{"compound": "wurtzite GaN", "space_group": "P63mc", "system": "Ag on Ga's site, charge -1, spin 1/2, about C3v symmetry, nucleus: N with 3 Ga at 1.92 to 1.93 Å and 1 Ag at 2.14 Å, with the most spin", "method": "hybrid DFT (HSE06)", "¹⁴N HFC principal value Aii (lowest in magnitude) [MHz]": 11.9, "principal component of A(¹⁴N) with the second-largest magnitude [MHz]": 11.9, "¹⁴N HFC tensor principal value of greatest magnitude [MHz]": 72.2, "core-polarization contribution to the ¹⁴N isotropic hyperfine coupling constant [MHz]": -20.4}
{"compound": "cubic boron nitride", "system": "B antisite on the N site (B(N)), charge 0, spin 1, about Cs symmetry, nucleus: N with 4 B at 1.55 to 1.58 Å, 2.6 Å from the atom with the most spin, mean of 2 alike", "method": "hybrid DFT (HSE06)", "remark": "the ground state is unsure", "¹⁴N HFC principal value Aii (lowest in magnitude) [MHz]": 2.38, "principal component of A(¹⁴N) with the second-largest magnitude [MHz]": 2.61, "¹⁴N HFC tensor principal value of greatest magnitude [MHz]": 6.96, "core-polarization contribution to the ¹⁴N isotropic hyperfine coupling constant [MHz]": -1.25}